With transition-state theory on ωB97M-V//r2SCAN+rVV10, we obtain for the reaction O-H* + Si3H8 → O-SiH(SiH3)2* + H2 on model SiOCH: methylated a-SiO₂, 2.8 Si-CH₃ nm⁻², 1.4 OH nm⁻² (in-plane cell area 1.45 nm², pressure of the gas 10 Pa) (remark: r2SCAN+rVV10 missed its lab check on sticking probabilities; one patch of a glass that a learned potential made; the slab may have a lower form) a log10 of the site-normalized net reaction rate in s⁻¹ at 150 °C, with competing channels neglected of -14.2, a log10 of the site-normalized net reaction rate in s⁻¹ at 250 °C, with competing channels neglected of -11.6, a log10 of the site-normalized net reaction rate in s⁻¹ at 350 °C, with competing channels neglected of -9.8 and a log10 of the site-normalized net reaction rate in s⁻¹ at 450 °C, with competing channels neglected of -8.5.